Computed values

[SevenNet-l3i5 (machine-learned potential)] Hf2ZrSeS5, two-dimensional (2D) nanosheet (remark: doubtful: the cell and its end members may not have kept one structure): E_mix (reference: Hf2ZrSe6 and Hf2ZrS6 sheets of the same type) = 0.678 meV atom⁻¹
[PET-OMAD-S (machine-learned potential)] Hf2ZrSe2S4, two-dimensional (2D) nanosheet: E_mix (reference: Hf2ZrSe6 and Hf2ZrS6 sheets of the same type) = -1.805 meV atom⁻¹